Simulation summary

## the 180° domain wall on (10-10) in wurtzite MgS, the zigzag inversion boundary IDB*, at -3% biaxial strain across the polar axis
r²SCAN+rVV10 results
lav(Mg), domain interior: 2.419 Å
mean bond length of Mg at the wall: 2.412 Å
average bond distance around Mg in the transition state of domain-wall migration: 2.395 Å

## rock-salt MgO supercell with 1 of its 16 Mg atoms replaced by Be, (001) film, +2% epitaxial strain, Cm phase
r²SCAN+rVV10 results
remark: not checked against measurements
average bond length at the Mg sites: 2.102 Å
minimum bond length around Mg: 2.015 Å
ECoN(Mg): 5.9
maximum displacement of magnesium atoms from their ideal sites: 0.10 Å
average bond length at the Be sites: 1.659 Å
minimum bond length around Be: 1.657 Å

## (001)-oriented rock-salt MgO/BeO superlattice, space group P21, fully relaxed cell, 3/1 cation-plane repeat
r²SCAN+rVV10 results
remark: not checked against measurements; functionals give different space groups
average bond length at the Mg sites: 2.084 Å
minimum bond length around Mg: 1.989 Å
ECoN(Mg): 5.9
maximum displacement of magnesium atoms from their ideal sites: 0.12 Å
average bond length at the Be sites: 1.591 Å
minimum bond length around Be: 1.557 Å

## the 180° domain wall on (10-10) in wurtzite MgSe, the zigzag inversion boundary IDB*, at -3% biaxial strain across the polar axis
r²SCAN+rVV10 results
lav(Mg), domain interior: 2.540 Å
mean bond length of Mg at the wall: 2.532 Å
average bond distance around Mg in the transition state of domain-wall migration: 2.514 Å